Calculated properties

We ran transition-state theory on r²SCAN+rVV10 on the reaction [C5H7O2]* + Mo(NMe2)4 → NMe2* + [C5H7O2]Mo(NMe2)3 (Mo(NMe2)4 = tetrakis(dimethylamido)molybdenum) at a full inhibitor layer of acetylacetone (enol) (bound by Hacac + NH2* → C5H7O2* + NH3; 3.4 per nm²) on amorphous Si3N4 with 4.3 NH2 and 4.3 NH per nm² (1.16 nm² cell, gas at 10 Pa) (remark: not checked against measurements; from a constrained structure, not a true saddle; its edge-sharing tetrahedra may be unusually reactive; one patch of a glass that a learned potential made; the final products' energy is unknown; the slab has a lower form; with estimated vibrations) and found that its base-10 logarithm of the per-site net rate in s⁻¹ at 150 °C, assuming no competing reactions is -56.7, its base-10 logarithm of the per-site net rate in s⁻¹ at 250 °C, assuming no competing reactions is -46.4 and its base-10 logarithm of the per-site net rate in s⁻¹ at 350 °C, assuming no competing reactions is -39.4.
We ran transition-state theory on optB88-vdW//r²SCAN+rVV10 on the reaction Hf(NEtMe)4 → Hf(NEtMe)3* + NEtMe* (Hf(NEtMe)4 = tetrakis(ethylmethylamido)hafnium) on W(110) with a (2×1) overlayer of 0.5 ML O in threefold hollow sites (lateral cell area 1.13 nm², under 10 Pa of gas) (remark: r2SCAN+rVV10 missed its lab check on sticking probabilities; crowded by its periodic images; the product can fall back, so it assumes a further step that takes 1 s) and found that its base-10 logarithm of the per-site net rate in s⁻¹ at 150 °C, assuming no competing reactions is 4.1, its base-10 logarithm of the per-site net rate in s⁻¹ at 250 °C, assuming no competing reactions is 4.1, its base-10 logarithm of the per-site net rate in s⁻¹ at 350 °C, assuming no competing reactions is 4.0 and its base-10 logarithm of the per-site net rate in s⁻¹ at 450 °C, assuming no competing reactions is 2.5.
We ran transition-state theory on r²SCAN+rVV10 on the reaction Cl* + SiMe3(NMe2) → NMe2* + SiMe3Cl (SiMe3(NMe2) = (dimethylamino)trimethylsilane) on α-cristobalite SiO₂(101) surface with 4.9 Cl atoms per nm² (lateral cell area 1.63 nm², under 10 Pa of gas) (remark: this method missed its lab check on sticking probabilities) and found that its base-10 logarithm of the per-site net rate in s⁻¹ at 150 °C, assuming no competing reactions is -19.1, its base-10 logarithm of the per-site net rate in s⁻¹ at 250 °C, assuming no competing reactions is -16.1, its base-10 logarithm of the per-site net rate in s⁻¹ at 350 °C, assuming no competing reactions is -14.0 and its base-10 logarithm of the per-site net rate in s⁻¹ at 450 °C, assuming no competing reactions is -12.5.
When the reaction RuO4 → RuO3* + O* at a full inhibitor layer of bis(dimethylamino)dimethylsilane (bound by SiMe2(NMe2)2 → SiC4H12N* + C2H6N*; 1.1 per nm²), less one molecule per cell, on TiN(100) (clean surface) (lateral cell area 1.78 nm², under 10 Pa of gas) is calculated with transition-state theory on rev-vdW-DF2//r²SCAN+rVV10 (remark: not checked against measurements; from a constrained structure, not a true saddle; its electronic state is in doubt; other bonds change too; with estimated vibrations), the base-10 logarithm of the per-site net rate in s⁻¹ at 150 °C, assuming no competing reactions is 4.3, the base-10 logarithm of the per-site net rate in s⁻¹ at 250 °C, assuming no competing reactions is 4.3 and the base-10 logarithm of the per-site net rate in s⁻¹ at 350 °C, assuming no competing reactions is 4.2.
We ran transition-state theory on r²SCAN+rVV10 on the reaction O-H* + MoCl5 → O-MoCl4* + HCl at a full inhibitor layer of (dimethylamino)trimethylsilane (bound by SiMe3(NMe2) + H* → SiC3H9* + C2H7N; 3.0 per nm²), less one molecule per cell, on hydroxylated m-ZrO₂(1̄11) with 4.5 bridging OH/nm² (lateral cell area 1.33 nm², under 10 Pa of gas) (remark: not checked against measurements; from a constrained structure, not a true saddle; with estimated vibrations) and found that its base-10 logarithm of the per-site net rate in s⁻¹ at 250 °C, assuming no competing reactions is 4.1, its base-10 logarithm of the per-site net rate in s⁻¹ at 400 °C, assuming no competing reactions is 4.1 and its base-10 logarithm of the per-site net rate in s⁻¹ at 550 °C, assuming no competing reactions is 4.0.
We ran transition-state theory on optB88-vdW//r²SCAN+rVV10 on the reaction Ru(tmm)(CO)3 → Ru(tmm)(CO)2* + CO (Ru(tmm)(CO)3 = tricarbonyl(trimethylenemethane)ruthenium) at a full inhibitor layer of butanethiol (bound by BuSH + OH* → C4H9S* + H2O; 5.6 per nm²), less one molecule per cell, on Cu₂O(100) with 5.6 bridging OH/nm² (model of native copper oxide) (lateral cell area 1.43 nm², under 10 Pa of gas) (remark: not checked against measurements; from a constrained structure, not a true saddle; the final products' energy is unknown; with estimated vibrations) and found that its base-10 logarithm of the per-site net rate in s⁻¹ at 150 °C, assuming no competing reactions is -41.5, its base-10 logarithm of the per-site net rate in s⁻¹ at 250 °C, assuming no competing reactions is -33.8 and its base-10 logarithm of the per-site net rate in s⁻¹ at 350 °C, assuming no competing reactions is -28.5.
We ran transition-state theory on rev-vdW-DF2//r²SCAN+rVV10 on the reaction MoCl5 → MoCl4* + Cl* at a full inhibitor layer of butanethiol (bound by BuSH + OH* → C4H9S* + H2O; 4.1 per nm²) on OH-terminated a-WO₃ (4.1 OH/nm²) as a model for tungsten native oxide (lateral cell area 1.46 nm², under 10 Pa of gas) (remark: not checked against measurements; from a constrained structure, not a true saddle; one patch of a glass that a learned potential made; the product can fall back, so it assumes a further step that takes 1 s; with estimated vibrations) and found that its base-10 logarithm of the per-site net rate in s⁻¹ at 250 °C, assuming no competing reactions is -7.2, its base-10 logarithm of the per-site net rate in s⁻¹ at 400 °C, assuming no competing reactions is -8.6 and its base-10 logarithm of the per-site net rate in s⁻¹ at 550 °C, assuming no competing reactions is -9.4.
When the reaction Ru(chd)(CO)3 → Ru(chd)(CO)2* + CO* (Ru(chd)(CO)3 = tricarbonyl(1,3-cyclohexadiene)ruthenium) at a full inhibitor layer of bis(dimethylamino)dimethylsilane (bound by SiMe2(NMe2)2 → SiC6H17N2* + ½ H2; 1.9 per nm²) on bare Ru(0001) surface (lateral cell area 1.57 nm², under 10 Pa of gas) is calculated with transition-state theory on optB88-vdW//r²SCAN+rVV10 (remark: not checked against measurements; from a constrained structure, not a true saddle; the inhibitors move aside, over an unknown barrier; the rate leaves out the wait in a deeper state, so may be far too fast; the top may be a constrained point on the way into the layer; with estimated vibrations), the base-10 logarithm of the per-site net rate in s⁻¹ at 150 °C, assuming no competing reactions is -5.6, the base-10 logarithm of the per-site net rate in s⁻¹ at 250 °C, assuming no competing reactions is -4.9 and the base-10 logarithm of the per-site net rate in s⁻¹ at 350 °C, assuming no competing reactions is -4.5.
We ran transition-state theory on rev-vdW-DF2//r²SCAN+rVV10 on the reaction MoCl5 → MoCl4* + Cl* (with one of the surface's O pulled off it and onto the Mo in the product's settled form) on amorphous Ta₂O₅ surface bearing 4.7 OH groups per nm² (lateral cell area 1.27 nm², under 10 Pa of gas) (remark: this method missed its lab check on sticking probabilities; a higher saddle may lie on the way; an upper limit; includes a surface proton's move; no saddle was found; one patch of a glass that a learned potential made; other bonds change too; the slab has a lower form) and found that its base-10 logarithm of the per-site net rate in s⁻¹ at 150 °C, assuming no competing reactions is 4.2, its base-10 logarithm of the per-site net rate in s⁻¹ at 250 °C, assuming no competing reactions is 4.1, its base-10 logarithm of the per-site net rate in s⁻¹ at 350 °C, assuming no competing reactions is 4.0 and its base-10 logarithm of the per-site net rate in s⁻¹ at 450 °C, assuming no competing reactions is 2.1.
When the reaction Et2S → C4H9S* + H* (by C-H scission; Et2S = diethyl sulfide) on bare Cu(111) surface (lateral cell area 0.88 nm², under 10 Pa of gas) is calculated with transition-state theory on r²SCAN+rVV10 (remark: this method missed its lab check on sticking probabilities; assumes that the H is carried off), the base-10 logarithm of the per-site net rate in s⁻¹ at 150 °C, assuming no competing reactions is -1.6, the base-10 logarithm of the per-site net rate in s⁻¹ at 250 °C, assuming no competing reactions is 0.2, the base-10 logarithm of the per-site net rate in s⁻¹ at 350 °C, assuming no competing reactions is 0.3 and the base-10 logarithm of the per-site net rate in s⁻¹ at 450 °C, assuming no competing reactions is 0.4.
When the reaction [C4H10O3P]* + Mo(cht)(CO)3 → [C4H10O3P]Mo(cht)(CO)2* + CO (Mo(cht)(CO)3 = tricarbonyl(cycloheptatriene)molybdenum) at a full inhibitor layer of butylphosphonic acid (bound by BuPO3H2 + OH* → PC4H10O3* + H2O; 5.4 per nm²), less one molecule per cell, on amorphous Al₂O₃ surface bearing 7.2 OH groups per nm² (lateral cell area 1.11 nm², under 10 Pa of gas) is calculated with transition-state theory on HSE06-D3(BJ)//r²SCAN+rVV10 (remark: not checked against measurements; an unconfirmed saddle; one patch of a glass that a learned potential made; the reference layer relaxed to a lower form; the separated products may be too high; the slab has a lower form; with estimated vibrations), the base-10 logarithm of the per-site net rate in s⁻¹ at 150 °C, assuming no competing reactions is -20.7, the base-10 logarithm of the per-site net rate in s⁻¹ at 250 °C, assuming no competing reactions is -17.1 and the base-10 logarithm of the per-site net rate in s⁻¹ at 350 °C, assuming no competing reactions is -14.6.
We ran transition-state theory on r²SCAN+rVV10 on the reaction Mo(NMe2)4 → Mo(NMe2)3* + NMe2* (Mo(NMe2)4 = tetrakis(dimethylamido)molybdenum) at a full inhibitor layer of (dimethylamino)trimethylsilane (bound by SiMe3(NMe2) → SiC5H14N* + ½ H2; 2.0 per nm²) on bare Mo(110) (1.54 nm² cell, gas at 10 Pa) (remark: not checked against measurements; a structure isn't fully relaxed; from a constrained structure, not a true saddle; the final products' energy is unknown; the inhibitors move aside, over an unknown barrier; the top may be a constrained point on the way into the layer; with estimated vibrations) and found that its base-10 logarithm of the per-site net rate in s⁻¹ at 150 °C, assuming no competing reactions is -33.6, its base-10 logarithm of the per-site net rate in s⁻¹ at 250 °C, assuming no competing reactions is -28.1 and its base-10 logarithm of the per-site net rate in s⁻¹ at 350 °C, assuming no competing reactions is -24.4.